DFT results

* RbScGeCl6 [P312]: r²SCAN+D3(BJ) volume 30.6 Å³ per atom
* Mg₂SeTe [P3m1], under an applied pressure of 3 GPa: DFT-PBEsol (remark: without LO-TO splitting) highest zone-center phonon frequency 317 cm⁻¹